Calculated properties

Formula & System & Method & Remark & ¹⁷⁷Hf A-tensor eigenvalue of smallest magnitude [MHz] & ¹⁷⁷Hf A-tensor eigenvalue of intermediate magnitude [MHz] & ¹⁷⁷Hf A-tensor eigenvalue of largest magnitude [MHz] \\
\hline
m-hafnium(IV) oxide & calcium dopant on a hafnium site neighboring a fluorine dopant on an oxygen site, charge 0, spin 1/2, on the O site with 3 Hf at a mean 2.08 Å, about C1 symmetry, nucleus: Hf with 7 O at 1.98 to 2.30 Å, 2.12 Å from the atom with the most spin & HSE06 & this charge is never the stable one; the isotropic part lacks core polarization & -20.0 & -24.4 & -26.4 \\